Computed values

We ran r2SCAN+rVV10 on C13H11NO3S in P-1 and found that its mean Bader charge (C) is 0.07 e, its mean Bader charge (H) is 0.12 e, its mean Bader charge (O) is -1.33 e, its mean Bader charge (N) is -1.44 e and its mean Bader charge (S) is 3.14 e.

When Y₂Pd₃CuSn₄ intermetallic in #115 is calculated with r2SCAN meta-GGA, the states at the Fermi level is 0.42 per eV per atom.

When MnP4O12 in C2/c is calculated with r2SCAN+U, the mean Bader basin volume (Mn) is 6.5 Å³, the mean Bader basin volume (P) is 2.9 Å³ and the mean Bader basin volume (O) is 15.8 Å³.

When the potassium strontium uranium oxide K₂SrU₂O₇ in #139 is calculated with r2SCAN+U, the electron density of states mass is 13 m_e, the effective density of conduction states at 300 K is 1.2e+21 per cm³, the distance to the next conduction band of its spin is 0.00 eV, the hole density of states mass is 36 m_e, the effective density of valence states at 300 K is 5.5e+21 per cm³ and the distance to the next valence band of its spin is 0.00 eV.

When Cs₂HSb in #62 is calculated with r2SCAN+rVV10 shifted to the HSE06 gap, the refractive index at 589 nm (along a) is 2.37, the refractive index at 589 nm (along b) is 2.49 and the refractive index at 589 nm (along c) is 2.33.

When As₂HoO₂TbZn₂ in #99 is calculated with r2SCAN meta-GGA (remark: 4f levels left out), the energy above hull is 0.0 meV/atom and the density is 7.73 g/cm³.

We ran r2SCAN meta-GGA on MgIrPtAl intermetallic in #216 and found that its interband ε2 (3 eV) is 10 and its interband ε2 (5 eV) is 5.4.

We ran r2SCAN meta-GGA on MgO₃Te in #62 and found that its elastic constant (C11) is 70.9 GPa, its elastic constant (C12) is 23.4 GPa, its elastic constant (C13) is 34.6 GPa, its elastic constant (C22) is 149 GPa, its elastic constant (C23) is 51.3 GPa and its elastic constant (C33) is 112 GPa.

When BaC₂N₂S₂ in #15 is calculated with r2SCAN meta-GGA, the field gradient Vzz (N) is -3.92 ×10²¹ V/m², the field gradient's asymmetry (N) is 0.26, the quadrupole coupling size (N) is 1.94 MHz, the highest NQR line (N) is 1.58 MHz, the field gradient Vzz (S) is 21.4 ×10²¹ V/m² and the field gradient's asymmetry (S) is 0.08.

When Ba₂CoO₈P₂ in #14 is calculated with r2SCAN+U, the hole mass (normal to the bc plane) is 41 m_e.

When Mg₃Pt₁₂Sn intermetallic in #123 is calculated with r2SCAN meta-GGA, the theoretical band gap is 0.0 eV.

We ran r2SCAN meta-GGA on P₂Sc₃Se in #139 and found that its states at the Fermi level per eV per atom of its element (Sc 3d) is 0.45, its states at the Fermi level per eV per atom of its element (P 3p) is 0.063 and its states at the Fermi level per eV per atom of its element (Se 4p) is 0.054.

When BaO₈P₂Th in #5 is calculated with r2SCAN meta-GGA, the mean electron mass is 18.00 m_e.

We ran r2SCAN+U on the sodium bismuth chromium fluoride Na₂BiCrF₈ in #65 and found that its net moment is 0.2 μB/atom.

When Cs₂F₄MoO₂ in #36 is calculated with HSE06 hybrid DFT, the theoretical band gap is 5.3 eV.

We ran r2SCAN meta-GGA on Sc₂Mg₅Al intermetallic in #38 and found that its absorption of a small sphere in water (400 to 700 nm) is 19 μm²/μm³ and its absorption of a small sphere in water (700 to 1350 nm) is 4.7 μm²/μm³.

Experiment gives Ge2N2O (phase not stated) a refractive index of 1.8 (film, GeO2 layer nitrided by long ammonia anneal). When Ge₂N₂O in #36 is calculated with r2SCAN shifted to the HSE06 gap, the refractive index at 589 nm (along a) is 1.87, the refractive index at 589 nm (along b) is 1.94 and the refractive index at 589 nm (along c) is 1.97.

We ran r2SCAN meta-GGA on Ca4IrO6 in R-3c and found that its mean spins with what they induce (Ir) is 1 μB.

We ran HSE06 hybrid DFT on the rubidium barium actinium oxide Rb₃BaAc₂O₆ in #12 and found that its sizes of the largest moments within atomic spheres (O) is 0.27 μB.

We ran r2SCAN meta-GGA on the uranium rhodium silicide URh₆Si₄ in #187 and found that its resistivity times mean free path along worst axis is 25.4 ×10⁻¹⁶ Ω m² and its spin polarisation of current is -25 %.

When C₄H₁₂CuN₁₀O₂ in #14 is calculated with r2SCAN+rVV10, the mean Bader basin volume (Cu) is 9.7 Å³, the mean Bader basin volume (C) is 7.4 Å³, the mean Bader basin volume (O) is 19.1 Å³, the mean Bader basin volume (N) is 12.6 Å³ and the mean Bader basin volume (H) is 3.8 Å³.

We ran r2SCAN meta-GGA on LiLaNiSn intermetallic in #216 and found that its mean electron mass is 0.69 m_e.

We ran r2SCAN+U+rVV10 on the cesium indium titanium chloride Cs₂InTiCl₆ in #71 and found that its band centre from the valence band top (filled shells, Ti 3d) is -2.49 eV, its electrons per atom (filled shells, Cl 3p) is 5.6 and its band centre from the valence band top (filled shells, Cl 3p) is -3.16 eV.

When Ba3NiRuIrO9 in P-3m1 is calculated with r2SCAN+U, the mean Bader charge (Ba) is 1.62 e, the mean Bader charge (Ni) is 1.42 e, the mean Bader charge (Ru) is 1.99 e, the mean Bader charge (Ir) is 1.91 e and the mean Bader charge (O) is -1.13 e.

We ran r2SCAN meta-GGA on RbB6 in Pm-3m and found that its wavelength (dip in reflectance) is 580 nm and its reflectance (dip in reflectance) is 0.0 %.

We ran r2SCAN + SOC on the barium bismuth indium telluride Ba₂BiInTe₅ in #36 and found that its valence spin splitting is 8 meV, its valence spin splitting coefficient α is 0.32 eV Å, its conduction spin splitting is 12 meV and its conduction spin splitting coefficient α is 0.57 eV Å.

When Y3Pt7Au2 in R-3m is calculated with r2SCAN meta-GGA, the plasma frequency is 2.95 eV, the rms Fermi velocity is 3.43 ×10⁵ m/s, the resistivity times mean free path is 20.7 ×10⁻¹⁶ Ω m², the lowest plasma frequency is 2.81 eV, the highest plasma frequency is 3.02 eV and the resistivity times mean free path along best axis is 19.8 ×10⁻¹⁶ Ω m².

When YCu₂Zn₄ intermetallic in #139 is calculated with r2SCAN meta-GGA, the states at the Fermi level per eV per atom of its element (Y 4d) is 0.64, the states at the Fermi level per eV per atom of its element (Cu 3d) is 0.089 and the states at the Fermi level per eV per atom of its element (Zn 3d) is 0.007.

We ran r2SCAN+rVV10 on As₄Ba₃Si₂ in #15 and found that its mean Bader charge (Ba) is 1.35 e, its mean Bader charge (Si) is 0.85 e and its mean Bader charge (As) is -1.44 e.

When GeS in #129 is calculated with r2SCAN+rVV10, the field gradient Vzz (Ge) is -7.06 ×10²¹ V/m², the field gradient's asymmetry (Ge) is 0.00, the quadrupole coupling size (Ge) is 33.5 MHz, the highest NQR line (Ge) is 5.58 MHz, the field gradient Vzz (S) is -0.31 ×10²¹ V/m² and the field gradient's asymmetry (S) is 0.00.

When YAu₂ intermetallic in #139 is calculated with r2SCAN meta-GGA, the bulk modulus is 108 GPa.

We ran r2SCAN+rVV10 on Ca₂Rh intermetallic in #139 and found that its energy of formation is -0.3 eV/atom.